Simulation summary

1. hexagonal niobium nitride (#187), H<sub>i</sub> center, most stable site, H next to 3 Nb and 6 N: r²SCAN smallest ħω of the three localized H modes in a rigid host lattice 87 meV, second-lowest of the three local vibrational mode energies of H (host atoms fixed) 249 meV, energy of the highest of the three local vibrational modes of H in a frozen host lattice 249 meV